crystal; space group; theory; remark; energy of formation [eV/atom]
Sc8AsPBi6; Immm; r2SCAN meta-GGA; -; -1.01
MgSe4Te2Zn5; P31m; TM; doubtful: it includes the strain energy of another functional's geometry; -0.61
GaSSe3Zr2; C2/m; r2SCAN meta-GGA; doubtful: it includes the strain energy of another functional's geometry; -1.30
ordered Na0.25Li0.75BC; P-6m2; GAM; -; 0.03
K2RbSb3Sn; Cm; DFT-LDA; doubtful: it includes the strain energy of another functional's geometry; -0.39
Ir3RhTa12; Fm-3; GGA-PBEsol; -; -0.44
CuPd3Zn; Cmcm; PET-OMat-S (machine-learned potential); -; -0.33
AlAu8; I4/mmm; AM05; doubtful: it includes the strain energy of another functional's geometry; -0.11
Al4As6GaIn; Cm; PET-OMAD-S (machine-learned potential); -; -0.36
Co3Fe2Ga4Hf2Ir4Ni; Fmm2; GGA-PBEsol; -; -0.46
Al16Ni7Ti6; Fm-3m; OFR2; doubtful: it includes the strain energy of another functional's geometry; -0.58
InAl2P3; Cc; GGA-PBEsol; -; -0.45